Calculations on cubic Al₁₄Ti₂CaSi₆ (Fd3̄m) (wavelength: 555, thickness: 10) with DFT-PBEsol yield a minimum ħω_p over polarizations of 3.73 eV, an intermediate-to-maximum principal plasma frequency ratio of 1, a reflectivity at 555 nm of 77 %, a plasmonic figure of merit −ε′/ε″ at 555 nm of 1.00, a L* value of 90 and a CIELAB a* of 1.
Calculations on monoclinic AgBr₈ (C2/m) with DFT (r2SCAN) yield a minimum ħω_p over polarizations of 0.43 eV, an integrated solar absorptance A_sol of an optically flat surface of 69 %, a plasmonic figure of merit −ε′/ε″ at 633 nm of 0.00, a reflectivity at 633 nm of 33 % and a visible light transmission (VLT) at 10 nm film thickness of 35 %.
Calculations on tetragonal Pt₂Na₂B (P4/mbm) (wavelength: 633, thickness: 10) with DFT-PBEsol yield a minimum ħω_p over polarizations of 3.88 eV, an intermediate-to-maximum principal plasma frequency ratio of 1, an optical transmission window width above the lowest-energy plasmon of 0.16 eV, a reflectivity at 633 nm of 24 %, a plasmonic figure of merit −ε′/ε″ at 633 nm of 0.00 and a L* value of 60.
With DFT-PBEsol, we obtain for monoclinic AuK₃C₁₄ (P2) (wavelength: 633, thickness: 10) a minimum ħω_p over polarizations of 0.53 eV, an intermediate-to-maximum principal plasma frequency ratio of 0.98, an optical transmission window width above the lowest-energy plasmon of 0.60 eV, a reflectivity at 633 nm of 10 %, a plasmonic figure of merit −ε′/ε″ at 633 nm of 0.00 and a L* value of 38.
Calculations on Pd2CdIn2 (P-3m1) (wavelength: 633, thickness: 10) with DFT-PBEsol yield a minimum ħω_p over polarizations of 6.30 eV, a reflectivity at 633 nm of 60 %, a plasmonic figure of merit −ε′/ε″ at 633 nm of 0.34, a L* value of 79, a CIELAB a* of 4 and a CIELAB b* of 2.
With DFT-PBEsol, we obtain for tetragonal Al₂HgCa₂ (I4/mmm) (wavelength: 532, thickness: 10) a minimum ħω_p over polarizations of 3.55 eV, a reflectivity at 532 nm of 75 %, a plasmonic figure of merit −ε′/ε″ at 532 nm of 2.42, a L* value of 90, a CIELAB a* of 0.00 and a CIELAB b* of 10.
Calculations on tetragonal Cu₂KS₂ (I4/mmm) (wavelength: 1494, thickness: 10) with r2SCAN+rVV10 yield a minimum ħω_p over polarizations of 1.40 eV, an intermediate-to-maximum principal plasma frequency ratio of 1, an optical transmission window width above the lowest-energy plasmon of 0.50 eV, a reflectivity at 1494 nm of 74 %, a plasmonic figure of merit −ε′/ε″ at 1494 nm of 2.79 and a L* value of 53.
With DFT (r2SCAN), we obtain for trigonal Sr₂K₇P (P3̄m1) a minimum ħω_p over polarizations of 1.20 eV, an integrated solar absorptance A_sol of an optically flat surface of 32 %, a plasmonic figure of merit −ε′/ε″ at 633 nm of 3.71, a reflectivity at 633 nm of 77 %, a visible light transmission (VLT) at 10 nm film thickness of 90 % and a 633 nm reflectivity contrast between light polarizations of 14 points.
Calculations on Ti6C3O4 (C2/m) (wavelength: 633, thickness: 10) with r2SCAN+rVV10 yield a minimum ħω_p over polarizations of 2.24 eV, a reflectivity at 633 nm of 38 %, a plasmonic figure of merit −ε′/ε″ at 633 nm of 0.00, a L* value of 65, a CIELAB a* of 1 and a CIELAB b* of 16.
Calculations on trigonal Nb₆InS₈ (P3̄) (wavelength: 633, thickness: 10) with r2SCAN+rVV10 yield a minimum ħω_p over polarizations of 0.60 eV, an intermediate-to-maximum principal plasma frequency ratio of 0.14, an optical transmission window width above the lowest-energy plasmon of 0.00 eV, a reflectivity at 633 nm of 44 %, a plasmonic figure of merit −ε′/ε″ at 633 nm of 0.00 and a L* value of 73.
Calculations on trigonal TaHg₂AgF₆ (P3̄1m) with DFT (r2SCAN) yield a minimum ħω_p over polarizations of 0.05 eV, an integrated solar absorptance A_sol of an optically flat surface of 50 %, a plasmonic figure of merit −ε′/ε″ at 633 nm of 1.15, a reflectivity at 633 nm of 50 % and a visible light transmission (VLT) at 10 nm film thickness of 77 %.
With DFT (r2SCAN), we obtain for antiperovskite SnSc₃C a minimum ħω_p over polarizations of 2.99 eV, an integrated solar absorptance A_sol of an optically flat surface of 55 %, a plasmonic figure of merit −ε′/ε″ at 633 nm of 0.00, a reflectivity at 633 nm of 47 %, a 633 nm reflectivity contrast between light polarizations of 0 points and an intermediate-to-maximum principal plasma frequency ratio of 1.
With DFT (r2SCAN), we obtain for tetragonal PdBaO₂ (P4/mmm) a minimum ħω_p over polarizations of 1.03 eV, an integrated solar absorptance A_sol of an optically flat surface of 75 % and a visible light transmission (VLT) at 200 nm film thickness of 17 %.
With r2SCAN+rVV10, we obtain for hexagonal MoIn₂S₂ (P6̄m2) (wavelength: 633, thickness: 10) a minimum ħω_p over polarizations of 0.48 eV, an intermediate-to-maximum principal plasma frequency ratio of 1, a reflectivity at 633 nm of 63 %, a plasmonic figure of merit −ε′/ε″ at 633 nm of 0.74, a L* value of 79 and a CIELAB a* of 6.
Calculations on CdSn5P4 (I4/m) (wavelength: 532, thickness: 10) with DFT-PBEsol yield a minimum ħω_p over polarizations of 5.06 eV, a reflectivity at 532 nm of 75 %, a plasmonic figure of merit −ε′/ε″ at 532 nm of 0.81, a L* value of 89, a CIELAB a* of -1 and a CIELAB b* of -1.
Calculations on YRuAsO (P4/nmm) (wavelength: 633, thickness: 10) with DFT (r2SCAN) yield a minimum ħω_p over polarizations of 0.40 eV, a reflectivity at 633 nm of 44 %, a plasmonic figure of merit −ε′/ε″ at 633 nm of 0.00, a L* value of 74, a CIELAB a* of -5 and a CIELAB b* of 6.
Calculations on tetragonal BiSn₂Sr (P4/mmm) (wavelength: 633, thickness: 10) with DFT-PBE yield a minimum ħω_p over polarizations of 6.03 eV, a reflectivity at 633 nm of 81 %, a plasmonic figure of merit −ε′/ε″ at 633 nm of 1.51, a L* value of 91, a CIELAB a* of 0.00 and a CIELAB b* of 5.
With DFT (r2SCAN), we obtain for CsKAu (Pnma) (wavelength: 633, thickness: 10) a minimum ħω_p over polarizations of 1.91 eV, an optical transmission window width above the lowest-energy plasmon of 0.00 eV, a reflectivity at 633 nm of 49 %, a plasmonic figure of merit −ε′/ε″ at 633 nm of 0.70, a L* value of 65 and a CIELAB a* of 15.
Calculations on tetragonal Al₂Pt₂Ca (I4/mmm) (wavelength: 633, thickness: 10) with DFT-PBEsol yield a minimum ħω_p over polarizations of 4.93 eV, an intermediate-to-maximum principal plasma frequency ratio of 1, a reflectivity at 633 nm of 75 %, a plasmonic figure of merit −ε′/ε″ at 633 nm of 1.27, a L* value of 87 and a CIELAB a* of -5.
Calculations on CsTlI3 (Cm) with r2SCAN+rVV10 yield a minimum ħω_p over polarizations of 0.02 eV, an integrated solar absorptance A_sol of an optically flat surface of 66 %, a plasmonic figure of merit −ε′/ε″ at 633 nm of 0.00 and a reflectivity at 633 nm of 38 %.
With DFT (r2SCAN), we obtain for Li7Cu4Si4 (P-43m) a minimum ħω_p over polarizations of 6.23 eV, an integrated solar absorptance A_sol of an optically flat surface of 21 %, a plasmonic figure of merit −ε′/ε″ at 532 nm of 3.58, a reflectivity at 532 nm of 81 %, a visible light transmission (VLT) at 10 nm film thickness of 78 % and a 532 nm reflectivity contrast between light polarizations of 0 points.
Calculations on 2H-TaS₂ with DFT (r2SCAN) yield a minimum ħω_p over polarizations of 1.21 eV, an integrated solar absorptance A_sol of an optically flat surface of 70 %, a plasmonic figure of merit −ε′/ε″ at 1550 nm of 0.15, a reflectivity at 1550 nm of 73 %, a 1550 nm reflectivity contrast between light polarizations of 43 points and an intermediate-to-maximum principal plasma frequency ratio of 1.
Calculations on CaTh2S3 (I4/mmm) with r2SCAN+rVV10 yield a minimum ħω_p over polarizations of 2.44 eV, an integrated solar absorptance A_sol of an optically flat surface of 41 %, a plasmonic figure of merit −ε′/ε″ at 1064 nm of 0.17, a reflectivity at 1064 nm of 75 %, a visible light transmission (VLT) at 10 nm film thickness of 63 % and a 1064 nm reflectivity contrast between light polarizations of 20 points.
With DFT-PBEsol, we obtain for tetragonal Tl₉Ba₂Na (P4/mmm) (wavelength: 633, thickness: 10) a minimum ħω_p over polarizations of 3.47 eV, an intermediate-to-maximum principal plasma frequency ratio of 1, a reflectivity at 633 nm of 81 %, a plasmonic figure of merit −ε′/ε″ at 633 nm of 1.62, a L* value of 91 and a CIELAB a* of -1.
Calculations on tetragonal IrYP (I4₁md) (wavelength: 1240, thickness: 10) with DFT (r2SCAN) yield a minimum ħω_p over polarizations of 2.98 eV, a reflectivity at 1240 nm of 61 %, a plasmonic figure of merit −ε′/ε″ at 1240 nm of 0.00, a L* value of 75, a CIELAB a* of -3 and a CIELAB b* of 2.
With DFT (r2SCAN), we obtain for rhombohedral ScYSe₂ (R3̄m) a minimum ħω_p over polarizations of 5.71 eV, an integrated solar absorptance A_sol of an optically flat surface of 34 %, a plasmonic figure of merit −ε′/ε″ at 633 nm of 1.69, a reflectivity at 633 nm of 67 % and a visible light transmittance of a 10 nm thick film of 75 %.
Calculations on tetragonal Nb₂TiC (I4/mmm) (wavelength: 450, thickness: 10) with DFT-PBE yield a minimum ħω_p over polarizations of 3.34 eV, a reflectivity at 450 nm of 53 %, a plasmonic figure of merit −ε′/ε″ at 450 nm of 0.00, a L* value of 77, a CIELAB a* of 1 and a CIELAB b* of -3.
With DFT (r2SCAN), we obtain for orthorhombic IrNi₂Nb (Pmmn) (wavelength: 633, thickness: 10) a minimum ħω_p over polarizations of 2.43 eV, a reflectivity at 633 nm of 59 %, a plasmonic figure of merit −ε′/ε″ at 633 nm of 0.00, a L* value of 82, a CIELAB a* of 1 and a CIELAB b* of -3.
With DFT-PBEsol, we obtain for rhombohedral Ga₃Pd₅Mg₂ (R3̄m) (wavelength: 633, thickness: 10) a minimum ħω_p over polarizations of 6.48 eV and an intermediate-to-maximum principal plasma frequency ratio of 1.
With DFT (r2SCAN), we obtain for hexagonal TiB₂ (wavelength: 633, thickness: 10) a minimum ħω_p over polarizations of 3.55 eV, a reflectivity at 633 nm of 57 %, a plasmonic figure of merit −ε′/ε″ at 633 nm of 0.00, a L* value of 79, a CIELAB a* of 0.00 and a CIELAB b* of 5.
With r2SCAN+rVV10, we obtain for hexagonal CoHf₆Te₂ (P6̄2m) (wavelength: 633, thickness: 10) a minimum ħω_p over polarizations of 1.35 eV, a reflectivity at 633 nm of 53 %, a plasmonic figure of merit −ε′/ε″ at 633 nm of 0.00, a L* value of 76, a CIELAB a* of 1 and a CIELAB b* of 2.
Calculations on tetragonal InHg₂Li₂ (I4mm) (wavelength: 250, thickness: 10) with DFT-PBE yield a minimum ħω_p over polarizations of 6.44 eV, a reflectivity at 250 nm of 68 %, a plasmonic figure of merit −ε′/ε″ at 250 nm of 1.93, a L* value of 87, a CIELAB a* of 1 and a CIELAB b* of -4.